r²SCAN+rVV10 predicts that rutile TiO2 with 1 W for Ti and 2 N for O in 16 formula units (lowest arrangement found, stress-free, space group Fmm2) (remark: not checked against measurements) has a W effective coordination number of 5, a maximum W displacement from the ideal position of 0.21 angstrom, a maximum O displacement from the ideal position of 0.03 angstrom and a maximum N displacement from the ideal position of 0.03 angstrom.

r²SCAN+rVV10 gives monoclinic Hf0.5Zr0.5O2 (P21/c) alloyed with Sr and W at 3.12% and 3.12% of the metal sites, respectively (fully relaxed, single Hf15Zr15SrWO64 SQS) an effective coordination number of tungsten of 6.3, an average bond length lav of W of 1.974 angstrom, an effective coordination number of oxygen of 3.3 and an average bond length lav of O of 2.129 angstrom.